PBEsol run on clinopyroxene MgGeO3 [C2/c] finished: minimum nearest-neighbour distance for Mg = 2.026 angstrom